Calculated properties

Task: estimate the r²SCAN result for the (10-14) surface of AlNdO3 perovskite (R-3c).
Answer: surface energy 1.56 J/m²

Q: What does HSE06 give for NaMg2AlTe4 (sodium magnesium aluminum telluride) (I-42m)?
A: The calculated band gap is 3.11 eV.